DFT results

Calculations on LiMnPO4 (Pnma) with r2SCAN+U yield a K0 of 92 GPa.
With r2SCAN meta-GGA, we obtain for SrV2O5 (Pmmn) a K0 of 71 GPa.
Calculations on Th2Cu (I4/mcm) with DFT (PBEsol) yield a K0 of 83 GPa.
With r2SCAN meta-GGA, we obtain for rhombohedral Sr4ZrO6 (#167) a K0 of 95 GPa.
Calculations on Sc2RhSn6 (Cmmm) with r2SCAN meta-GGA yield a K0 of 74 GPa.
Calculations on cubic La4Si3 (#220) with r2SCAN+rVV10 yield a K0 of 54 GPa.
Calculations on cubic TiNi6Ge (#225) with r2SCAN meta-GGA yield a K0 of 213 GPa.
With r2SCAN+U+rVV10, we obtain for monoclinic Zn2V4O9 (#15) a K0 of 159 GPa.